DFT results

With r2SCAN+rVV10, we obtain for an inhibitor layer of acetic acid (bound by AcOH + OH* → C2H3O2* + H2O) on amorphous Ta2O5 with 4.7 OH per nm² (1.27 nm² cell, 0.8 molecules per nm²) (remark: one patch of a glass that a learned potential made; the slab has a lower form) an average O-Ta bond length to the surface of 2.05 Å, a mean Bader (QTAIM) charge of a molecule's largest adsorbed fragment of -0.70 e and a supercell dipole moment change from the uninhibited surface, positive when the positive end points to the vacuum of -0.37 e Å.